DFT results

HISS run on antiferrodistortive SrTiO3, Ru substitutional on Ti (RuTi), N↑ − N↓ equivalent to 2 μB at q = 0 and 1 μB at q = -1 (remark: depends on the cell's size; may include a distortion of the host itself) finished: mass-weighted structural difference ΔQ = (Σ mi ΔR_i²)^½ between charge states 0 and -1 = 2.10 amu^½ Å, peak atomic displacement for the 0/-1 charge-state pair = 0.11 Å
DFT (r2SCAN) run on monoclinic HfO2, Si–Nb complex (SiHf–NbHf), N↑ − N↓ equivalent to 1 μB at q = -2 and 2 μB at q = -3 (remark: may be a broken-symmetry spin state; the pair isn't bound at some charges) finished: mass-weighted structural difference ΔQ = (Σ mi ΔR_i²)^½ between charge states -2 and -3 = 1.72 amu^½ Å, peak atomic displacement for the -2/-3 charge-state pair = 0.12 Å
DD-r2SCAN run on ordered Hf0.5Zr0.5O2 (space group Pc), C substitutional on O (CO), 2Hf+2Zr-coordinated O site (mean 2.19 Å), net spin polarization 0 μB in the +2 charge state and 1 μB in the +1 charge state, +2 state taken in its metastable configuration (remark: one charge is never the lowest (negative U)) finished: mass-weighted structural difference ΔQ = (Σ mi ΔR_i²)^½ between charge states +2 and +1 = 3.11 amu^½ Å, peak atomic displacement for the +2/+1 charge-state pair = 0.26 Å
HISS run on monoclinic ZrO2, Cl substitutional on O (ClO), O site with Zr coordination number 3 and average bond distance 2.09 Å, supercell moment 0 μB for charge +1, 1 μB for charge 0 finished: mass-weighted structural difference ΔQ = (Σ mi ΔR_i²)^½ between charge states +1 and 0 = 1.77 amu^½ Å, peak atomic displacement for the +1/0 charge-state pair = 0.18 Å
DD-r2SCAN run on 4H-SiC, Mg–Be complex (MgSi–BeSi), both on k sites of Si, spin moment 0 μB in charge state -2 and 1 μB in charge state -3, metastable in charge state -3 (remark: the spin is unsure; the pair isn't bound at some charges) finished: mass-weighted structural difference ΔQ = (Σ mi ΔR_i²)^½ between charge states -2 and -3 = 0.98 amu^½ Å, peak atomic displacement for the -2/-3 charge-state pair = 0.21 Å
HISS run on alpha-Al2O3, Ag interstitial (Ag(i)), N↑ − N↓ equivalent to 2 μB at q = +3 and 1 μB at q = +2 (remark: the same atoms are lower as another defect) finished: mass-weighted structural difference ΔQ = (Σ mi ΔR_i²)^½ between charge states +3 and +2 = 1.36 amu^½ Å, peak atomic displacement for the +3/+2 charge-state pair = 0.15 Å
DFT (r2SCAN) run on beta-Si3N4, H–Si complex (H(i)–Si(N)), N site in a shell of 3 Si, mean radius 1.73 Å, charge states +2 and +1 with net moments of 0 μB and 1 μB respectively, the +1 state being metastable (remark: one charge is never the lowest (negative U); the pair isn't bound at some charges) finished: mass-weighted structural difference ΔQ = (Σ mi ΔR_i²)^½ between charge states +2 and +1 = 2.17 amu^½ Å, peak atomic displacement for the +2/+1 charge-state pair = 0.32 Å
DD-r2SCAN run on alpha-quartz SiO2 (space group P3221), Mg on Si's site next to a vacancy of O, net spin 0 μB at charge +2 and 1 μB at charge +1, in a metastable form at charge +1 (remark: it has rearranged away from the named sites; an unsure charge correction) finished: mass-weighted structural difference ΔQ = (Σ mi ΔR_i²)^½ between charge states +2 and +1 = 10.62 amu^½ Å, peak atomic displacement for the +2/+1 charge-state pair = 1.13 Å
DD-r2SCAN run on cubic GaAs, H–O complex (H(i)–O(As)), N↑ − N↓ equivalent to 0 μB at q = +2 and 1 μB at q = +1 (remark: one charge is never the lowest (negative U)) finished: mass-weighted structural difference ΔQ = (Σ mi ΔR_i²)^½ between charge states +2 and +1 = 4.48 amu^½ Å, peak atomic displacement for the +2/+1 charge-state pair = 0.83 Å
DFT (r2SCAN) run on bixbyite In2O3, Se substitutional on O (SeO), N↑ − N↓ equivalent to 0 μB at q = +4 and 1 μB at q = +3 (remark: it has rearranged away from the named sites; one charge is never the lowest (negative U)) finished: mass-weighted structural difference ΔQ = (Σ mi ΔR_i²)^½ between charge states +4 and +3 = 4.94 amu^½ Å, peak atomic displacement for the +4/+3 charge-state pair = 0.38 Å
hybrid DFT (HSE06) run on O interstitial near the amorphous HfO2/amorphous Al2O3 interface, 0.9 Å into the amorphous HfO2 from interface 1, bonded to 1 Hf + 1 O at charge +2, bonded to 2 Al + 1 Hf at charge -2 (remark: one site in one model; a metastable level; includes a wider rearrangement of the stack; not converged with the cell's size; its depth differs with its charge; this method missed its lab check; includes rebonding) finished: mass-weighted atomic displacement on charge capture or emission, ΔQ (0/-1) = 32.1 amu^½ Å
hybrid DFT (HSE06) run on β-Ga2O3, vacancy–N complex (VGa–NO), Ga site with 4 O neighbours at a mean 1.84 Å and O site with 3 Ga neighbours at a mean 1.87 Å, magnetic moment 1 μ_B at q = -1 and 0 μ_B at q = -2, metastable configuration at q = -2 (remark: one charge is never the lowest (negative U)) finished: mass-weighted structural difference ΔQ = (Σ mi ΔR_i²)^½ between charge states -1 and -2 = 4.90 amu^½ Å, peak atomic displacement for the -1/-2 charge-state pair = 0.49 Å
hybrid DFT (HSE06) run on interstitial H near the interfaces of Hf0.5Zr0.5O2 on an interfacial SiO2 layer on Si(001), in a-SiO2 at a distance of 0.7 Å from interface 1, where the upper Si(001) surface meets SiO2, attached to 2 Si when q = +1 and 1 Si when q = -1 (remark: one site in one model; not converged with the cell's size; its depth differs with its charge; this method missed its lab check; includes rebonding) finished: mass-weighted atomic displacement on charge capture or emission, ΔQ (+1/-1) = 16.7 amu^½ Å
hybrid DFT (HSE06) run on wurtzite AlN (space group P63mc), Au substitutional on Al (AuAl), N↑ − N↓ equivalent to 3 μB at q = +1 and 2 μB at q = 0 finished: mass-weighted structural difference ΔQ = (Σ mi ΔR_i²)^½ between charge states +1 and 0 = 2.09 amu^½ Å, peak atomic displacement for the +1/0 charge-state pair = 0.13 Å
HISS run on hexagonal La2O3, C substitutional on O (CO), μ_tot(q = +4) = 0 μB, μ_tot(q = +3) = 1 μB, q = +3 in a metastable atomic configuration (remark: it has rearranged away from the named sites; one charge is never the lowest (negative U)) finished: mass-weighted structural difference ΔQ = (Σ mi ΔR_i²)^½ between charge states +4 and +3 = 3.43 amu^½ Å, peak atomic displacement for the +4/+3 charge-state pair = 0.14 Å
hybrid DFT (HSE06) run on sphalerite-type CdTe, Sb substitutional on Cd (SbCd), N↑ − N↓ equivalent to 1 μB at q = +2 and 0 μB at q = +1 finished: mass-weighted structural difference ΔQ = (Σ mi ΔR_i²)^½ between charge states +2 and +1 = 3.04 amu^½ Å, peak atomic displacement for the +2/+1 charge-state pair = 0.09 Å
HISS run on diamond cubic Si (space group Fd-3m), Cu–Sn complex (Cu(i)–Sn(Si)), N↑ − N↓ equivalent to 0 μB at q = +1 and 1 μB at q = 0 (remark: depends on the cell's size) finished: mass-weighted structural difference ΔQ = (Σ mi ΔR_i²)^½ between charge states +1 and 0 = 0.25 amu^½ Å, peak atomic displacement for the +1/0 charge-state pair = 0.01 Å
HISS run on C-type Y2O3, Ge substitutional on Y (GeY), Y site with O coordination number 6 and average bond distance 2.28 Å, supercell moment 1 μB for charge 0, 0 μB for charge -1 (remark: one charge is never the lowest (negative U)) finished: mass-weighted structural difference ΔQ = (Σ mi ΔR_i²)^½ between charge states 0 and -1 = 5.76 amu^½ Å, peak atomic displacement for the 0/-1 charge-state pair = 0.68 Å
hybrid DFT (HSE06) run on interstitial O near the interfaces of HfO2 on an interfacial SiO2 layer on Si(001), 1.9 Å into the amorphous HfO2 from interface 2, the first interface of SiO2 with HfO2, bonded to 2 Hf + 1 O at charge 0, bonded to 3 Hf at charge -2 (remark: one site in one model; one charge is only metastable; this method missed its lab check; includes rebonding) finished: mass-weighted atomic displacement on charge capture or emission, ΔQ (0/-2) = 16.1 amu^½ Å
hybrid DFT (HSE06) run on V_P near the HfO2/InP(001) interface with In termination, 8.0 Å into the InP from interface 1, the upper cation-terminated (001) face of InP against HfO2, site bonded to 4 In (remark: one site in one model; not converged with the cell's size; this method missed its lab check; includes rebonding) finished: mass-weighted atomic displacement on charge capture or emission, ΔQ (+3/+1) = 16.7 amu^½ Å
hybrid DFT (HSE06) run on near-interface V_O, monoclinic ZrO2(001) on amorphous SiO2, 0.5 Å on the ZrO2 (monoclinic) side of interface 2, site bonded to 1 silicon and 2 zirconium atoms (remark: one site in one model; a nearby site is lower; a lower state of another sort isn't counted; this method missed its lab check; includes rebonding) finished: mass-weighted atomic displacement on charge capture or emission, ΔQ (+2/0) = 10.5 amu^½ Å
DFT (r2SCAN) run on rock-salt MgO, N substitutional on O (NO), N↑ − N↓ equivalent to 0 μB at q = +3 and 1 μB at q = +2 (remark: it has rearranged away from the named sites; the spin is unsure; one charge is never the lowest (negative U); one charge would lose its carrier to a band) finished: mass-weighted structural difference ΔQ = (Σ mi ΔR_i²)^½ between charge states +3 and +2 = 4.95 amu^½ Å, peak atomic displacement for the +3/+2 charge-state pair = 0.84 Å
hybrid DFT (HSE06) run on rutile GeO2 (space group P42/mnm), vanadium (V, which isn't a vacancy) on Ge's site, net spin 0 μB at charge +1 and 1 μB at charge 0 finished: mass-weighted structural difference ΔQ = (Σ mi ΔR_i²)^½ between charge states +1 and 0 = 1.83 amu^½ Å, peak atomic displacement for the +1/0 charge-state pair = 0.10 Å
DD-r2SCAN run on rutile SnO2 (space group P42/mnm), Cu on Sn's site, net spin 3 μB at charge 0 and 2 μB at charge -1 (remark: the spin is unsure) finished: mass-weighted structural difference ΔQ = (Σ mi ΔR_i²)^½ between charge states 0 and -1 = 2.80 amu^½ Å, peak atomic displacement for the 0/-1 charge-state pair = 0.15 Å